DFT results

Cu3Si in Pmmn, no spin by r²SCAN -> computed band gap E_g 0.00 eV
NdW2O7 in Cmcm by r²SCAN -> formation energy -2.64 eV per atom
trigonal K3Mg3Co5Ir4O24 in P312, trigonal by HSE06 -> computed band gap E_g 1.25 eV
TiPtCu2 in Pmmn by r²SCAN -> density ρ 11.36 g cm⁻³, energy relative to competing phases 20 meV/atom, cohesive energy per atom 5.03 eV per atom, density of states at the Fermi level 0.59 per eV per atom
orthorhombic Fe3Co3Ga2 in Pmmm, orthorhombic by r²SCAN -> magnetization M 1.51 μB per atom
triclinic NiGeRuO5 in P-1, triclinic by r2SCAN+U (remark: the magnetic order is undecided) -> max. atomic moment 1.69 μB, magnetisation μ_0M 0.30 T, absolute value of the spin polarization at E_F 11 %
triclinic Mg2TiNbO5N in P1, triclinic by AFQMC on cohesion (with the RPA's size correction) -> atomisation energy per atom calculated with AFQMC 6.05 eV per atom, ratio of the correlation contribution to the total cohesive energy 40 %
tetragonal AgCrO4 in P4/n, tetragonal by r2SCAN+U -> magnetization M 0.00 μB per atom
monoclinic GeNb2O7 in P2_1/c, monoclinic by r2SCAN+rVV10 -> average volume per atom 10.8 Å³ per atom
inverse spinel MnFe2O4 in P4_122, tetragonal by the RPA on the spins' coupling (on r2SCAN+U's orbitals) -> E_AFM − E_FM (RPA) -256 meV per magnetic atom
cubic Mg2PtAu in Fm-3m, cubic by the RPA on formation and cohesion (on r2SCAN's orbitals) -> RPA-calculated E_form -0.69 eV per atom, cohesive energy in the random-phase approximation 3.59 eV per atom
PbInTeI in Pmm2 by r2SCAN+rVV10 -> density ρ 6.49 g cm⁻³, energy relative to competing phases 98 meV/atom, cohesive energy per atom 2.84 eV per atom, density of states at the Fermi level 0.02 per eV per atom
rhombohedral K2Cu3Ni2F15 in R-3m, rhombohedral by r2SCAN+U -> density ρ 3.90 g cm⁻³, energy relative to competing phases 26 meV/atom
CaFe2ScN3 in Cm by r²SCAN -> formation energy -0.84 eV per atom
orthorhombic BiTiO3 in Ima2, orthorhombic by r2SCAN+U+rVV10 -> density ρ 7.51 g cm⁻³, energy relative to competing phases 66 meV/atom, density of states at the Fermi level 0.06 per eV per atom
cubic Ti7WN8 in Fm-3m, cubic by r²SCAN -> magnetization M 0.00 μB per atom